Simulation summary

wurtzite AlN in P6_3mc, Ge_Al–Ge_Al, charge +1, spin 1/2, about Cs symmetry, nucleus: N with 2 Ge at 1.82 to 2.20 Å and 2 Al at 1.87 Å, 2.2 Å from the atom with the most spin
functional: HSE06
remark: this charge is never the stable one
isotropic ¹⁴N hfcc: 118 MHz
dipolar hyperfine coupling T of ¹⁴N (A∥ = A_iso + 2T): 9.79 MHz
¹⁴N nuclear quadrupole coupling constant: 1.54 MHz
η_EFG: 0.75
net unpaired spin inside the atomic Voronoi polyhedron: 0.226 electrons
spin-up minus spin-down s occupation in the atom's PAW sphere: 0.038 electrons

a-Ta36Ti24N40, melt-and-quench structure, atoms held fixed
functional: r²SCAN + Kubo-Greenwood on PBEsol geometries
remark: this method missed its lab check on glasses; one sample is partly crystalline; a learned potential made the glass
ρ(T → 0): 237 μΩ·cm

SiO2(101) surface (α-cristobalite) bearing 4.9 OH/nm² as single silanols, reaction CoCp(CO)2 → Co(C5H5)(CO)* + CO (neutral ligand's displacement), 1.63 nm² supercell
functional: r²SCAN+rVV10
zero-point energy correction to the activation energy from the adsorbed state: -0.10 eV
ZPE(TS) − ZPE(separated reactants): -0.07 eV
change in the pre-reaction adsorption energy on including ZPE: 0.03 eV
difference in zero-point energy between the separated products and the separated reactants (products minus reactants): -0.07 eV

rutile SnO2 in P4_2/mnm, Bi_Sn defect, lowest-energy structure taken separately for each charge
functional: DD-r²SCAN
remark: not checked against measurements
lowest eigenvalue of the elastic dipole tensor in charge state +1, with the Fermi level at the VBM (positive for lattice expansion): 1.3 eV
middle eigenvalue of the elastic dipole tensor, charge state +1, E_F at the valence band maximum (positive for lattice expansion): 4.9 eV
largest principal value of the elastic dipole tensor in charge state +1 with the Fermi level at the VBM (positive for lattice expansion): 5.9 eV

polar Pca2₁ ZrO2 containing Ca on 6.25% of cation sites together with compensating O-site vacancies on 3.12% of O sites, on a (001) polar-phase template at -2% epitaxial strain, in its own energetically favored orientation, one Zr30Ca2O62 quasirandom configuration
functional: HSE06 on r²SCAN+rVV10 geometries
remark: not checked against measurements
calculated band gap (counting any defect levels): 5.3 eV

B1 MgO, Re_Mg defect, 1 × 10^20 defects per cm^3, each with charge +2 and 3 unpaired electrons, no phonon scattering by free carriers
functional: HSE06 (partly with r²SCAN force constants) + T-matrix and Boltzmann transport
remark: the same calculation in r2SCAN missed its lab check on dopants that give free carriers; the defect's scattering is probably a little low; leaves out scattering by the defect's spin or reorientation
mode-averaged phonon-defect scattering rate at 2 THz with only the interatomic force constants (IFCs) perturbed: 0.038 ns⁻¹
mode-averaged phonon-defect scattering rate at 3 THz with only the interatomic force constants (IFCs) perturbed: 0.27 ns⁻¹
mode-averaged phonon-defect scattering rate at 4 THz with only the interatomic force constants (IFCs) perturbed: 0.91 ns⁻¹
mode-averaged phonon-defect scattering rate at 6 THz with only the interatomic force constants (IFCs) perturbed: 7.6 ns⁻¹
mode-averaged phonon-defect scattering rate at 8 THz with only the interatomic force constants (IFCs) perturbed: 53 ns⁻¹
mode-averaged phonon-defect scattering rate at 12 THz with only the interatomic force constants (IFCs) perturbed: 180 ns⁻¹

bare β-Si3N4(0001), surface Si atom (bonded to 3 N, and to Cl of the adsorbate; 0.3 Å below the adsorbate-free surface's top heavy atom) beside reacted SiHCl3 (split into Cl2HSi (on N and Si) and Cl (on Si)), coverage 0.67 per nm²
functional: r²SCAN on r²SCAN+rVV10 geometries
remark: the surface is metastable, as it has a lower form; other products may be lower
Si Bader charge (ground state): 2.97 e
Si Bader charge (core-hole state, incl. hole charge): 2.74 e

single hydrogen atom adsorbed on a suspended TiS3 monolayer
functional: HSE06
remark: depends on the cell's size; the same atoms are lower as another defect; not checked against measurements
zero-charge defect formation energy, H2 gas reservoir: 0.90 eV